Simulation summary

compound  space group  method  Tc using a Morel–Anderson pseudopotential μ* of 0.10 [K]  Tc using a Morel–Anderson pseudopotential μ* of 0.16 [K]
half-Heusler MgPdSb  -  PBEsol + spin-orbit coupling  0.17  0.00
MoCoP2  P63/mmc, #194  r2SCAN  2.3  0.61